Calculated properties

At the ωB97M-V//r2SCAN+rVV10 with a CCSD(T) cluster correction level, the reaction O-AlCl2* + H2O + H2O → O-AlCl(OH)* + HCl + H2O (co-reactant's ligand exchange; following O-H* + AlCl3 → O-AlCl2* + HCl; the grafted Al is bonded to one O and one OH of the surface) on SiO<sub>2</sub>(101) surface (α-cristobalite) bearing 4.9 OH/nm² as single silanols (1.63 nm² surface cell) (remark: not checked against measurements) shows a co-adsorption energy of both molecules before reaction (negative if bound) of -1.48 eV, a reaction energy (from the separated reactants to the separated products) of 0.11 eV, a reaction energy (from the separated reactants to the adsorbed products, before desorption) of -0.52 eV and a desorption energy of both gaseous products of 0.63 eV.
At the ωB97M-V//r2SCAN+rVV10 level, the etch step (*Si)3SiH + H2O(g) + NH3(g) → (*Si)3Si(OH) + H2(g) + NH3(g) (H2O replacing H, with NH3 as the proton's relay) on H-terminated Si(111) with one H per top-layer Si atom (1.15 nm² surface cell) (remark: not checked against measurements) shows a co-adsorption energy of both molecules before reaction (negative if bound) of -0.54 eV, a reaction energy (from the separated reactants to the separated products) of -0.54 eV, a reaction energy (from the separated reactants to the adsorbed products, before desorption) of -0.77 eV and a desorption energy of both gaseous products of 0.24 eV.